crystal, symmetry, case, theory, remark, E_surf [J/m^2], observed
Sm2GeSi, Amm2, (001) surface, DFT-r2SCAN, -, 0.94, -
Mg15BeSi16As32, P-4, (110) surface, DFT-r2SCAN, -, 0.74, -
LiLuTe2, P-3m1, (10-11) slab, DFT-r2SCAN, -, 0.45, -
magnesia, P-6m2, (20-21) slab, DFT-r2SCAN, may be polar, 1.85, "MgO (Fm-3m): mean surface energy = 1 J/m² (298 K, in vacuum or inert gas)"
Ti2MnRu3Si2, P-4m2, (001) slab, DFT-r2SCAN, -, 2.27, -
RuPt2, P63/mmc, (0001) slab, r2SCAN+rVV10, -, 1.93, -
zircon-type ZrSiO4, -, (100) slab, DFT-r2SCAN, -, 1.08, -
Zr5Cu16Zn3, P-43m, (110) slab, DFT-r2SCAN, -, 1.74, -
Cd2Sb4SiBr8, P3m1, (10-13) slab, r2SCAN+rVV10, may be polar, 0.28, -
Ni3Ga2Al2, I4/mmm, "(001) surface, no spin", DFT-r2SCAN, -, 0.94, -
CoPt2Sn3, P63/mmc, (11-20) slab, DFT-r2SCAN, -, 1.18, -
Hf7WO16, P1, (100) slab, DFT-r2SCAN, -, 1.46, -
Li2MgSn2Se4, R3m, (10-17) surface, r2SCAN+rVV10, -, 0.39, -
orthorhombic CZGS, -, (120) slab, DFT-r2SCAN, -, 0.33, -
Cs6SnO, R3m, (02-21) slab, r2SCAN+rVV10, -, 0.18, -
Mn2Al2Ge, P4/nmm, (112) slab, DFT-r2SCAN, -, 1.34, -
CaGe2S5, Cmce, (001) slab, DFT-r2SCAN, -, 0.14, -
Y3Zr2PbSn2, Cmcm, (201) slab, DFT-r2SCAN, -, 1.33, -
Co16Si7BP8, P1, "(1-10) slab, treated as non-magnetic", DFT-r2SCAN, -, 2.19, -
Zr4MoRuC2N2, Pmma, (001) slab, DFT-r2SCAN, -, 1.33, -
Ag2CoO2, R-3m, "(01-18) slab, treated as non-magnetic", r2SCAN+U+rVV10, -, 1.50, -
BaLa2NiS2, P-3m1, "(01-13) slab, treated as non-magnetic", DFT-r2SCAN, -, 0.65, -
Th4Ge3, I-43d, (211) slab, DFT-r2SCAN, -, 1.33, -
NiPtSn, P63/mmc, "(11-20) slab, treated as non-magnetic", DFT-r2SCAN, -, 1.12, -